DFT results

At the LDA level, KRbGe2O3 (R-3m) shows a calculated band gap of 1.1 eV.